First-principles data

- La4Cu4O4SSe3 (space group P4mm), +1.6% uniaxial strain along [110], other dimensions held: evGW0@PBEsol calculated minimum direct band gap 2.700 eV
- Si2H6Cl5SeTa (space group #36): r2SCAN+D3(BJ) calculated minimum direct band gap 2.849 eV